| Formula | Case | Method | d<sub>min</sub>(O–Ru), adsorbate O to surface Ru [angstrom] | max. O-C bond length (adsorbate) [angstrom] | C–H bond length in the adsorbate [angstrom] | O–H bond length in the adsorbate [angstrom] |
|---|---|---|---|---|---|---|
| HCOOH adsorbed on Ru(0001) precovered with 1.9 (Cp) per nm² | 1.59 nm² cell | rev-vdW-DF2 | 2.20 | 1.31 | 1.10 | 1.05 |